First-principles data

When a Mg antisite on the Ge site (Mg_Ge) in MgGe2O5 (space group P-1) (Wyckoff site 1b, x = 0, y = 0, z = 0.5) is calculated with HSE06, the (-2/-1) thermodynamic transition level above the valence band edge is 1.48 eV and the (-2/-1) thermodynamic transition level below the conduction band edge is 3.18 eV.
When a Sb antisite on the In site (Sb_In) in AlInSb2 (space group P-4m2) is calculated with DD-RSH-CAM (remark: further charges may be stable), the (+1/+2) thermodynamic transition level above the valence band edge is 0.41 eV, the (+1/+2) thermodynamic transition level below the conduction band edge is 0.93 eV, the (0/+1) thermodynamic transition level above the valence band edge is 0.78 eV and the (0/+1) thermodynamic transition level below the conduction band edge is 0.56 eV.